First-principles data

Q: What does r2SCAN+rVV10//rev-vdW-DF2 give for solid Ta(NEt2)5 (molecular crystal, space group P1, 3 formula units per primitive cell, hypothetical packing copied from the Nb analogue) (remark: the same calculation in rev-vdW-DF2 missed its lab check on differences between like compounds)?
A: The magnitude of the static lattice energy (vibrations neglected) is 145.1 kJ mol⁻¹ and the Δ_subH at 298 K (approximated by static Δ_subE − 2RT) is 140.1 kJ mol⁻¹.

Task: estimate the r2SCAN+rVV10//rev-vdW-DF2 result for solid Zn(hmds)2 (4 formula units per primitive cell of the P21/c molecular crystal) (remark: the same calculation in rev-vdW-DF2 missed its lab check on differences between like compounds).
Answer: magnitude of the static lattice energy (vibrations neglected) 114.6 kJ mol⁻¹ and enthalpy change on sublimation at 298 K 110.2 kJ mol⁻¹